MgO [Fm-3m], interstitial Li, charge +1, no free-carrier scattering, 1e20 defects/cm³ by r2SCAN + T-matrix and Boltzmann transport (remark: this method missed its lab check on dopants that give free carriers; the defect's scattering is probably a little low) => reduction in lattice thermal conductivity at 300 K 20 %, increase in inverse thermal conductivity at 300 K 4.8 m K/kW